Computed values

When clinopyroxene LiGe2VO6 is calculated with r²SCAN+U shifted to the HSE06 gap, the refractive index in the long-wavelength limit is 1.83, the ε_inf is 3.34, the refractive index at a wavelength of 589 nm is 1.86, the Δn (long-wavelength limit) is 0.058, the refractive-index anisotropy at 589 nm is 0.067 and the Abbe number is 40.
We ran r²SCAN shifted to the HSE06 gap on monoclinic F7 Rb3 Ta1 (Cm) and found that its refractive index in the long-wavelength limit is 1.47, its ε_inf is 2.16, its refractive index at a wavelength of 589 nm is 1.49, its Δn (long-wavelength limit) is 0.037, its refractive-index anisotropy at 589 nm is 0.065 and its threshold energy for direct absorption of 1 per micrometer is 2.95 eV.
We ran r²SCAN+U shifted to the HSE06 gap on tetragonal F6 Mn1 Rb2 Sb1 (I4/mmm) and found that its refractive index in the long-wavelength limit is 1.66, its ε_inf is 2.74, its refractive index at a wavelength of 589 nm is 1.75, its Δn (long-wavelength limit) is 0.032, its refractive-index anisotropy at 589 nm is 0.182 and its threshold energy for direct absorption of 1 per micrometer is 2.58 eV.
We ran r²SCAN+rVV10 shifted to the HSE06 gap on orthorhombic Ca1 La2 S4 (Pnma) and found that its refractive index in the long-wavelength limit is 2.35, its ε_inf is 5.53, its refractive index at a wavelength of 589 nm is 2.49, its Δn (long-wavelength limit) is 0.050, its refractive-index anisotropy at 589 nm is 0.056 and its threshold energy for direct absorption of 1 per micrometer is 3.12 eV. In the lab, Ca1 La2 S4 (I-43d) shows a refractive index of 2.6 (single crystal, long-wavelength electronic limit n_inf, extrapolated).
When rhombohedral Cs2 O12 Pa3 Re1 (R-3m) is calculated with r²SCAN shifted to the HSE06 gap, the refractive index in the long-wavelength limit is 2.02, the ε_inf is 4.07, the refractive index at a wavelength of 589 nm is 2.10, the Δn (long-wavelength limit) is 0.022, the refractive-index anisotropy at 589 nm is 0.013 and the Abbe number is 16.
We ran r²SCAN+rVV10 shifted to the HSE06 gap on Cs2TaBr2Cl4 (I4/mmm) and found that its refractive index in the long-wavelength limit is 1.91, its ε_inf is 3.65, its refractive index at a wavelength of 589 nm is 1.76, its Δn (long-wavelength limit) is 0.081, its refractive-index anisotropy at 589 nm is 0.062 and its threshold energy for direct absorption of 1 per micrometer is 1.53 eV.
When orthorhombic Ac1 B1 S3 (Pna21) is calculated with r²SCAN shifted to the HSE06 gap, the refractive index in the long-wavelength limit is 2.30, the ε_inf is 5.28, the refractive index at a wavelength of 589 nm is 2.39, the Δn (long-wavelength limit) is 0.093, the refractive-index anisotropy at 589 nm is 0.101 and the Abbe number is 19.
We ran r²SCAN+U shifted to the HSE06 gap on monoclinic F9 Li2 Rb3 V1 (C2/m) and found that its refractive index in the long-wavelength limit is 1.49, its ε_inf is 2.22, its refractive index at a wavelength of 589 nm is 1.50, its Δn (long-wavelength limit) is 0.012, its refractive-index anisotropy at 589 nm is 0.013 and its Abbe number is 58.
When Ag5SbS4Br2 (Amm2) is calculated with r²SCAN shifted to the HSE06 gap, the refractive index in the long-wavelength limit is 2.52, the ε_inf is 6.36, the refractive index at a wavelength of 589 nm is 2.92, the Δn (long-wavelength limit) is 0.049, the refractive-index anisotropy at 589 nm is 0.037 and the threshold energy for direct absorption of 1 per micrometer is 1.81 eV.
When SrCmAtO6 (P-31c) is calculated with r²SCAN shifted to the HSE06 gap, the refractive index in the long-wavelength limit is 2.07, the ε_inf is 4.28, the refractive index at a wavelength of 589 nm is 2.35, the Δn (long-wavelength limit) is 0.254, the refractive-index anisotropy at 589 nm is 0.368 and the threshold energy for direct absorption of 1 per micrometer is 2.11 eV.
We ran r²SCAN+rVV10 shifted to the HSE06 gap on tetragonal Br5 Cs2 Hf1 I1 (I4mm) and found that its refractive index in the long-wavelength limit is 1.92, its ε_inf is 3.67, its refractive index at a wavelength of 589 nm is 1.98, its Δn (long-wavelength limit) is 0.027, its refractive-index anisotropy at 589 nm is 0.037 and its Abbe number is 19.
When monoclinic Br4 Re1 (C2/m) is calculated with r²SCAN+rVV10 shifted to the HSE06 gap, the refractive index in the long-wavelength limit is 2.69, the ε_inf is 7.25, the refractive index at a wavelength of 589 nm is 4.39, the Δn (long-wavelength limit) is 0.462, the refractive-index anisotropy at 589 nm is 3.067 and the threshold energy for direct absorption of 1 per micrometer is 1.83 eV.
We ran r²SCAN+rVV10 shifted to the HSE06 gap on rhombohedral Cl8 K3 Mg1 Na3 (R-3m) and found that its refractive index in the long-wavelength limit is 1.57, its ε_inf is 2.45, its refractive index at a wavelength of 589 nm is 1.58, its Δn (long-wavelength limit) is 0.007, its refractive-index anisotropy at 589 nm is 0.007 and its Abbe number is 51.
When BaC2O4 (P-1) is calculated with r²SCAN shifted to the HSE06 gap, the refractive index in the long-wavelength limit is 1.65, the ε_inf is 2.73, the refractive index at a wavelength of 589 nm is 1.67, the Δn (long-wavelength limit) is 0.297, the refractive-index anisotropy at 589 nm is 0.316 and the Abbe number is 52.
We ran r²SCAN+rVV10 shifted to the HSE06 gap on monoclinic C15H15CuNO5 (P21) and found that its refractive index in the long-wavelength limit is 1.76, its ε_inf is 3.11, its refractive index at a wavelength of 589 nm is 1.81, its Δn (long-wavelength limit) is 0.191, its refractive-index anisotropy at 589 nm is 0.212 and its Abbe number is 24.
When BaZn(SeO4)2 (R-3) is calculated with r²SCAN shifted to the HSE06 gap, the refractive index in the long-wavelength limit is 1.79, the ε_inf is 3.19, the refractive index at a wavelength of 589 nm is 1.81, the Δn (long-wavelength limit) is 0.050, the refractive-index anisotropy at 589 nm is 0.053 and the Abbe number is 51.
When cubic Ca6 O1 Sn2 (Fm-3m) is calculated with r²SCAN shifted to the HSE06 gap, the refractive index in the long-wavelength limit is 3.87, the ε_inf is 15.0, the refractive index at a wavelength of 589 nm is 3.44, the threshold energy for direct absorption of 1 per micrometer is 0.79 eV, the calculated energy difference ΔE (absorption onset minus band gap) is 0.14 eV and the threshold energy for direct absorption of 10 per micrometer is 1.13 eV.
When cubic Au3 La3 Sb4 (I-43d) is calculated with r²SCAN+rVV10 shifted to the HSE06 gap, the refractive index in the long-wavelength limit is 4.57, the ε_inf is 20.9, the refractive index at a wavelength of 589 nm is 4.59, the threshold energy for direct absorption of 1 per micrometer is 1.14 eV, the calculated energy difference ΔE (absorption onset minus band gap) is 0.24 eV and the threshold energy for direct absorption of 10 per micrometer is 1.47 eV.
We ran r²SCAN shifted to the HSE06 gap on orthorhombic Al2 Ge1 Se4 (Cccm) and found that its refractive index in the long-wavelength limit is 2.98, its ε_inf is 8.90, its refractive index at a wavelength of 589 nm is 3.49, its Δn (long-wavelength limit) is 0.190, its refractive-index anisotropy at 589 nm is 0.451 and its threshold energy for direct absorption of 1 per micrometer is 2.38 eV.
We ran r²SCAN+U shifted to the HSE06 gap on FePO4-II and found that its refractive index in the long-wavelength limit is 1.91, its ε_inf is 3.63, its refractive index at a wavelength of 589 nm is 1.98, its Δn (long-wavelength limit) is 0.155, its refractive-index anisotropy at 589 nm is 0.194 and its Abbe number is 16. In the lab, FePO4 (heterosite, Pnma) shows a refractive index of 1.89 (at 589 nm, middle principal value, natural mineral, may contain Mn).
We ran r²SCAN shifted to the HSE06 gap on Ca6Co(CN2)2N3 (P21212) and found that its refractive index in the long-wavelength limit is 2.21, its ε_inf is 4.89, its refractive index at a wavelength of 589 nm is 2.44, its Δn (long-wavelength limit) is 0.155, its refractive-index anisotropy at 589 nm is 0.484 and its threshold energy for direct absorption of 1 per micrometer is 2.35 eV.
We ran r²SCAN+rVV10 shifted to the HSE06 gap on tetragonal C37H28O4 (I-4) and found that its refractive index in the long-wavelength limit is 1.79, its ε_inf is 3.20, its refractive index at a wavelength of 589 nm is 1.85, its Δn (long-wavelength limit) is 0.108, its refractive-index anisotropy at 589 nm is 0.121 and its Abbe number is 16.
When monoclinic In1 K1 P2 S7 (C2) is calculated with r²SCAN+rVV10 shifted to the HSE06 gap, the refractive index in the long-wavelength limit is 2.24, the ε_inf is 5.00, the refractive index at a wavelength of 589 nm is 2.34, the Δn (long-wavelength limit) is 0.060, the refractive-index anisotropy at 589 nm is 0.082 and the Abbe number is 15.
We ran r²SCAN+U shifted to the HSE06 gap on monoclinic Ca5 Mn1 O6 (C2/m) and found that its refractive index in the long-wavelength limit is 1.86, its ε_inf is 3.46, its refractive index at a wavelength of 589 nm is 1.89, its Δn (long-wavelength limit) is 0.005, its refractive-index anisotropy at 589 nm is 0.005 and its Abbe number is 40.